Computed values

We ran r²SCAN+rVV10 on the YPd2Sb2(1 0 0) surface in P4/nmm (thickness t = 6.7 Å) and found that its density of states within about 0.2 eV of the Fermi level is 0.360 states/eV per atom.